Simulation summary

Calculations on a substitutional aluminum impurity at the iron site (site 2 of 3) in ScFe3 in R-3m (with 11.1% aluminum) with r2SCAN yield a cell length a of 4.988 angstrom, a unit-cell parameter c of 24.25 angstrom, a ⟨d⟩ from the doped site to its 6 NNs of 2.511 angstrom and a volumetric strain based on volume per atom of 1.996 %.
Calculations on the (100) surface of Ag4Zn5 in I4/mmm (16.5 Å film) with r2SCAN+SOC yield an electron work function of 4.2 eV.
With HSE06, we obtain for a (110)-cut slab of Fe4Ir (thickness ≈ 9 Å, indexed as {310} in the underlying cubic cell, Ru substituted for the outermost Fe) (remark: doubtful) an electron work function of 4.2 eV.
Calculations on a Zr2NiCu(010) slab in P21/m (slab thickness = 8.3 Å) with PET-OMat-S (machine-learned potential) yield a surface energy σ of 1.7 J/m2.